Task: estimate the PBEsol result for orthorhombic WVBC (#25) (m/n superlattice, m = 2, n = 2).
Answer: density of states within about 0.4 eV of the Fermi level 0.494 states/eV per atom

Task: estimate the HSE12 result for monoclinic BiSc3SbTe (#10) (m/n superlattice, m = 1, n = 1).
Answer: density of states within about 0.4 eV of the Fermi level 0.309 states/eV per atom

Q: What does HSE06 give for monoclinic Nb4ZrHfN2 (#11) (m/n superlattice, m = 2, n = 2)?
A: The density of states within about 0.4 eV of the Fermi level is 0.574 states/eV per atom.

Experiment gives Pt3Fe (Pm-3m) an ordered moment of 3.3 μB (Cu3Au type, for Fe, atomically ordered, neutron diffraction). Experiment gives Pt3Fe (chemically disordered, Fm-3m) a magnetic anisotropy constant of 0.006 MJ/m³ (film, uniaxial Ku, disordered by ion irradiation).
Task: estimate the PBEsol result for L12 Pt3Fe (remark: not the ground state).
Answer: density of states within about 0.4 eV of the Fermi level 1.116 states/eV per atom, spin polarisation near the Fermi level -39.78 %, largest spin moment on one atom 3.197 μB, magnetocrystalline anisotropy (positive for an easy axis) 0.000 meV/atom, magnetocrystalline anisotropy per volume (positive for an easy axis) 0.000 MJ/m³ and orbital moment of the most magnetic element 0.078 μB